Calculated properties

1. Be2C3 in Pnnm, +3.6% uniaxial strain along [010]: DFT-LDA energy relative to the unstrained cell 6.555 meV/atom, uniaxial stress, positive in tension 7.296 GPa
2. LaBrI2 in Cmcm, -3% biaxial strain in the (010) plane: rVV10 energy relative to the unstrained cell 14.69 meV/atom, mean in-plane stress, positive in tension -2.198 GPa
3. Mg2SeTe in R-3m, #166, -0.5% uniaxial strain along [1-100]: optB88-vdW energy relative to the unstrained cell 0.180 meV/atom, uniaxial stress, positive in tension -0.480 GPa
4. scheelite-type calcium tungstate, +2.25% shear strain between [001] and [110]: PET-MAD-S 1.6 (machine-learned potential) energy relative to the unstrained cell 0.720 meV/atom, shear stress 0.774 GPa
5. ilmenite-type zinc metastannate in R-3, #148, +3.6% uniaxial strain along [0001]: WC energy relative to the unstrained cell 7.416 meV/atom, uniaxial stress, positive in tension 5.750 GPa
6. α′-Ag3In, +3.38% shear strain between [001] and [110]: DFT-LDA (remark: doubtful) energy relative to the unstrained cell 1.145 meV/atom
7. As2Ga3In2P3 in R3m, #160, +1.5% biaxial strain in the (11-20) plane: MACE-MPA-0+D3(BJ) (machine-learned potential) energy relative to the unstrained cell 4.383 meV/atom, mean in-plane stress, positive in tension 1.967 GPa
8. Ga2O3 in Pbcn, -1% uniaxial strain along [001]: MACE-MPA-0 (machine-learned potential) energy relative to the unstrained cell 0.785 meV/atom, uniaxial stress, positive in tension -2.617 GPa
9. As3Ga7N2P2 in R3m, #160, -0.75% biaxial strain in the (0001) plane: HSE energy relative to the unstrained cell 1.314 meV/atom, mean in-plane stress, positive in tension -1.522 GPa
10. Cs2Se3Ti in Cmcm, #63, -1% biaxial strain in the (010) plane: PET-MAD-S 1.6 (machine-learned potential) energy relative to the unstrained cell 0.971 meV/atom, mean in-plane stress, positive in tension -0.448 GPa
11. Mo3SSe4Te in Cm, -3.6% biaxial strain in the (100) plane: DFT-LDA energy relative to the unstrained cell 23.65 meV/atom, mean in-plane stress, positive in tension -5.708 GPa
12. MgO2Zn in P-4m2, #115, +2% biaxial strain in the (001) plane, other dimensions held: r²SCAN energy relative to the unstrained cell 8.100 meV/atom, mean in-plane stress, positive in tension 5.450 GPa
13. η-AuSn4 in Ccce, #68, +0.8% biaxial strain in the (010) plane: SevenNet-l3i5 (machine-learned potential) energy relative to the unstrained cell 0.318 meV/atom, mean in-plane stress, positive in tension 0.233 GPa
14. indium disilicate in C2/m, #12, -2% uniaxial strain along [001]: PET-MAD-S 1.6 (machine-learned potential) energy relative to the unstrained cell 2.201 meV/atom, uniaxial stress, positive in tension -2.880 GPa
15. BaCu2S2 in I41/amd, -3% biaxial strain in the (001) plane: PET-OMAD-S (machine-learned potential) energy relative to the unstrained cell 10.18 meV/atom, mean in-plane stress, positive in tension -2.466 GPa
16. lanthanum diselenide in Immm, #71, +1.5% biaxial strain in the (010) plane: BLYP energy relative to the unstrained cell 3.038 meV/atom, mean in-plane stress, positive in tension 0.980 GPa
17. InGa2Te2Se in Cm, +1.5% biaxial strain in the (001) plane: rVV10 energy relative to the unstrained cell 2.473 meV/atom, mean in-plane stress, positive in tension 0.803 GPa
18. bismuth oxysulfide in P-3m1, #164, +2% biaxial strain in the (0001) plane, other dimensions held: r²SCAN energy relative to the unstrained cell 9.400 meV/atom, mean in-plane stress, positive in tension 4.145 GPa
19. AlB3N4 in P-43m, #215, +1.5% uniaxial strain along [111]: DFT-LDA energy relative to the unstrained cell 3.113 meV/atom, uniaxial stress, positive in tension 10.10 GPa
20. Br4HfI2Rb2 in C2/m, #12, +1.2% uniaxial strain along [010]: GGA-PBEsol energy relative to the unstrained cell 0.242 meV/atom, uniaxial stress, positive in tension 0.172 GPa
21. Hf2NbS12V5 in P1, #1, +3.6% biaxial strain in the (001) plane, other dimensions held: GGA-PBEsol energy relative to the unstrained cell 22.03 meV/atom, mean in-plane stress, positive in tension 4.671 GPa
22. Heusler HfPd2Sn, -1.6% biaxial strain in the (001) plane: SevenNet-l3i5 (machine-learned potential) energy relative to the unstrained cell -0.630 meV/atom, mean in-plane stress, positive in tension 0.312 GPa
23. rhombohedral germanium telluride, +3.6% shear strain between [11-20] and [1-100]: rSCAN energy relative to the unstrained cell 4.031 meV/atom, shear stress 1.273 GPa
24. MgS4W in P2/c, #13, -3% biaxial strain in the (100) plane: BLYP energy relative to the unstrained cell 12.79 meV/atom, mean in-plane stress, positive in tension -3.140 GPa
25. Mg2SSe in P-4m2, #115, +0.5% biaxial strain in the (100) plane: PET-MAD-S 1.6 (machine-learned potential) energy relative to the unstrained cell 0.335 meV/atom, mean in-plane stress, positive in tension 0.445 GPa
26. BiHf2NaO6 in R3, #146, +3% uniaxial strain along [11-20], other dimensions held: GGA-PBEsol (remark: doubtful: two programs disagree under PBEsol) energy relative to the unstrained cell 8.395 meV/atom
27. Cd2GeSe4 in I-42m, #121, +2.4% biaxial strain in the (001) plane: MACE-MPA-0 (machine-learned potential) energy relative to the unstrained cell 2.251 meV/atom, mean in-plane stress, positive in tension 0.492 GPa
28. Cd4MgS5 in R3m, #160, -1.2% biaxial strain in the (11-20) plane: r²SCAN energy relative to the unstrained cell 1.972 meV/atom, mean in-plane stress, positive in tension -1.057 GPa
29. γ-silicon nitride in Fd-3m, #227, +2% biaxial strain in the (111) plane: MACE-MPA-0 (machine-learned potential) energy relative to the unstrained cell 17.79 meV/atom, mean in-plane stress, positive in tension 16.09 GPa
30. CaF2 in Fm-3m, +2% uniaxial strain along [110], other dimensions held: r²SCAN energy relative to the unstrained cell 2.342 meV/atom, uniaxial stress, positive in tension 2.741 GPa
31. Cd5MgTe6 in C222, #21, +1.5% shear strain between [010] and [001]: r2SCAN+D3(BJ) energy relative to the unstrained cell 0.473 meV/atom, shear stress 0.293 GPa
32. Al3AsSb2 in P3m1, #156, -2.4% biaxial strain in the (0001) plane, other dimensions held: GGA-PBEsol energy relative to the unstrained cell 14.73 meV/atom, mean in-plane stress, positive in tension -3.761 GPa